Simulation summary

GGA-PBEsol run on monoclinic Si3CO8 (#5) finished: bulk modulus = 33 GPa
SevenNet-0 (machine-learned potential) run on rhombohedral yttrium cobaltite (#161) finished: bulk modulus = 38 GPa
PET-OMat-S (machine-learned potential) run on monoclinic HfZrTaN3 (#11) finished: bulk modulus = 267 GPa
GGA-PBE run on Cu3Au-type MnZn3, on the lattice of VZn3 (remark: doubtful) finished: bulk modulus = 88 GPa
PET-OMat-S (machine-learned potential) run on orthorhombic In2GaPSb2 (#44) finished: bulk modulus = 45 GPa
PET-MAD-S 1.6 (machine-learned potential) run on tetragonal GaSr2VO6 (#123) finished: bulk modulus = 171 GPa
PET-MAD-S 1.6 (machine-learned potential) run on hexagonal MoRh9 (#187) finished: bulk modulus = 246 GPa
PET-OMat-S (machine-learned potential) run on tetragonal Ti3V3Tl2C2 (#115) finished: bulk modulus = 150 GPa